We ran DFT (PBEsol) on a (010)-oriented Au$_{2}$Sr$_{2}$Sb surface [Immm, #71] (slab thickness = 9.9 Å) and found that its calculated E$_{g}$ is 0.00 eV. When a (010)-oriented CuLa$_{2}$Si$_{2}$ surface [C2/m, #12] (slab thickness = 6.3 Å) is calculated with DFT (PBEsol), the calculated E$_{g}$ is 0.00 eV. When W substituting for V in A15 V3Pt [Pm-3n] (1 in 24) is calculated with SG4, the density of states within about 0.4 eV of the Fermi energy is 1.227 states/eV per atom. We ran DFT-LDA on a (100)-oriented AlScGe surface [C2/m, #12] (slab thickness = 8.2 Å) (remark: doubtful: it includes the strain energy of another functional's geometry) and found that its surface energy per unit area is 1.17 J m-2. We ran HSE06 hybrid DFT on TaAu$_{3}$Se$_{4}$ [P$\bar{4}$3m, #215] and found that its calculated largest eigenvalue gap in the neighborhood of the Fermi level is 1.261 eV and its calculated energy of the lowest unoccupied state relative to the highest occupied state is 1.261 eV. We ran r2SCAN+rVV10 on W substituting for Cr (12-fold site) in Cr23C6 [Fm-3m] (1 in 23) and found that its ΔE$_{sub}$ is 0.76 eV. We ran PBEsol+SOC on VMoF6 [R-3] and found that its max. atomic spin moment m$_{s}$ is 2.407 Bohr magnetons and its maximum absolute m$_{orb}$ over all atomic sites is 0.092 Bohr magnetons. When neutral v$_{N}$ (site 3 of 3) in AlSc$_{5}$N$_{6}$ [P$\bar{3}$m1, #164] (48 atoms per supercell, pure elements as reference) is calculated with r2SCAN+D3(BJ)-ATM, the formation energy is 4.24 eV. We ran MACE-MPA-0 (machine-learned potential) on neutral Cu$_{i}$ in Ga$_{4}$InCu$_{3}$Y$_{2}$ [P$\bar{4}$m2, #115] (30 atoms per supercell, pure elements as reference) (remark: doubtful) and found that its formation energy is 1.23 eV. When Ni$_{Co}$ in CoCa$_{2}$C$_{2}$N$_{2}$ [C2/c, #15] (sublattice concentration 1/4) is calculated with r2SCAN meta-GGA, the density of states within about 0.4 eV of the Fermi energy is 0.248 states/eV per atom. We ran DFT (PBEsol) on Li10C19PO20 [Cm] and found that its calculated energy of the lowest unoccupied state relative to the highest occupied state is 0.593 eV. When Sr2AgGe2 [C2/m] is calculated with r2SCAN+D3(BJ), the density of states within about 0.2 eV of the Fermi energy is 0.387 states/eV per atom. We ran HSE06 hybrid DFT on CoCdC$_{2}$O$_{6}$ [R$\bar{3}$, #148] and found that its calculated largest eigenvalue gap in the neighborhood of the Fermi level is 4.475 eV, its calculated energy of the lowest unoccupied state relative to the highest occupied state is 4.475 eV and its max. atomic spin moment m$_{s}$ is 2.731 Bohr magnetons. When HfZr2S2Te3Se [Cm] is calculated with rVV10, the mean Zr–neighbor distance (6 nearest neighbors) is 2.768 Å. When a (010)-oriented Ni$_{2}$PtCo$_{3}$Fe$_{4}$ surface [Amm2, #38] (slab thickness = 7.2 Å) is calculated with HISS (remark: doubtful: it includes the strain energy of another functional's geometry), the surface energy per unit area is 1.54 J m-2. When CaO$_{4}$Cl$_{2}$ [Ccce, #68] is calculated with HSE06+D3, the calculated E$_{g}$ is 4.59 eV. We ran r2SCAN meta-GGA on AgLiNi$_{4}$Zr$_{4}$ [P4/m, #83] and found that its density of states within about 0.4 eV of the Fermi energy is 0.686 states/eV per atom and its ΔE$_{mix}$ vs. P4/mbm Zr$_{2}$Ni$_{2}$Ag and P4/mbm Zr$_{2}$Ni$_{2}$Li is -5.348 meV/atom. We ran HSE06 hybrid DFT on Mn$_{2}$Pd$_{3}$Co$_{4}$ [C2/m, #12] and found that its density of states within about 0.4 eV of the Fermi energy is 0.300 states/eV per atom, its spin polarization around the Fermi energy is -32.07 % and its max. atomic spin moment m$_{s}$ is 3.999 Bohr magnetons. We ran DFT (PBEsol) on Mg12Zn2In3Ga [P-6] and found that its density of states within about 0.4 eV of the Fermi energy is 0.391 states/eV per atom and its ΔE$_{mix}$ vs. P$\bar{6}$2m Mg$_{6}$ZnGa$_{2}$ and P$\bar{6}$2m Mg$_{6}$ZnIn$_{2}$ is 0.507 meV/atom. When Ir$_{Ta}$ in cubic TaKO$_{3}$ (sublattice concentration 1/7) is calculated with optB88-vdW (remark: doubtful: it includes the strain energy of another functional's geometry), the ΔE$_{sub}$ is 8.82 eV. When I$_{Te}$ (site 1 of 3) in In$_{8}$Te$_{3}$Se$_{4}$S [Pm, #6] (sublattice concentration 1/6) is calculated with DFT-LDA, the calculated energy of the lowest unoccupied state relative to the highest occupied state is 0.000 eV. We ran SevenNet-0 (machine-learned potential) on Pd$_{Cu}$ (next to 1 Ag, 1 Co and 10 Cu) in Cu$_{5}$AgCo [P1, #1] (sublattice concentration 1/20) and found that its ΔE$_{sub}$ is -0.47 eV. We ran r2SCAN meta-GGA on a (100)-oriented SnNi$_{5}$ surface [Cmmm, #65] (slab thickness = 3.7 Å) and found that its density of states within about 0.2 eV of the Fermi energy is 1.083 states/eV per atom, its spin polarization around the Fermi energy is -55.07 % and its max. atomic spin moment m$_{s}$ is 0.694 Bohr magnetons. We ran optB86b-vdW on neutral v$_{Si}$ (site 6 of 6) in GeSi$_{3}$C$_{3}$Sn [P1, #1] (32-atom supercell) and found that its density of states within about 0.4 eV of the Fermi energy is 0.183 states/eV per atom. When Cd$_{Al}$ in β-Mn-type Al$_{2}$Mo$_{3}$C (sublattice concentration 1/8) is calculated with r2SCAN meta-GGA, the lattice constant a is 6.883 Å, the mean dopant-site bond length (CN = 12) is 2.872 Å and the relative variation of the volume per atom is 1.311 %. We ran HSE12s on a (110)-oriented ZnRh$_{2}$Ge surface [Fm$\bar{3}$m, #225] (slab thickness = 10.6 Å) (remark: doubtful: it includes the strain energy of another functional's geometry) and found that its surface energy per unit area is 1.28 J m-2. When InNbO3 [R-3] is calculated with HSE12, the calculated min. direct gap is 1.873 eV. When P$_{S}$ (site 6 of 6) in Sn$_{2}$Pb$_{3}$MgS$_{6}$ [P3m1, #156] (sublattice concentration 1/18) is calculated with r2SCAN meta-GGA (remark: doubtful: the cells may differ in a second way, such as a distortion that only some of them made, so their differences needn't come from the stated change), the lattice constant a is 4.070 Å, the cell length c is 20.75 Å, the mean dopant-site bond length (CN = 6) is 2.783 Å and the relative variation of the volume per atom is 1.282 %. We ran HSE06 hybrid DFT on neutral H$_{i}$ in HgSn$_{2}$Pb$_{3}$Te$_{6}$ [Pm, #6] (24-atom supercell) and found that its density of states within about 0.4 eV of the Fermi energy is 0.175 states/eV per atom. We ran r2SCAN meta-GGA on a (11$\bar{2}$0)-oriented Li$_{4}$NaNBr$_{2}$ surface [R$\bar{3}$m, #166] (slab thickness = 9.5 Å) and found that its calculated min. direct gap is 1.681 eV. When the (001) surface of Ta2Nb9 [C2/m] (18.6 Å film) is calculated with DFT (PBEsol), the density of states within about 0.2 eV of the Fermi energy is 1.355 states/eV per atom. When a neutral Np vacancy in NpAsSe [P4/nmm] (24-atom cell) is calculated with DFT (PBEsol), the mean outward NN displacement Δr around the defect is -0.027 Å and the maximum host-atom displacement Δr$_{max}$ is 0.047 Å.